At the PET-OMAD-S (machine-learned potential) level, SiC (P63/mmc) shows a structural energy difference relative to the P3m1 form of 725.5 meV/atom.